1. wurtzite (B4) ZnO with a bare (10-10) surface, surface O atom (bonded to 3 Zn, and to In of the adsorbate; 0.1 Å above the adsorbate-free surface's top heavy atom; one of 2 alike) beside the adsorbed product of the step InMe3 → InMe2* + Me*, areal coverage of 0.75 per square nanometer: r2SCAN+rVV10 (remark: the product may have lower forms) minimum O–Zn bond length 1.95 Å, largest bond length d(O–Zn) 2.06 Å, r(O_surf–In_ads) 2.21 Å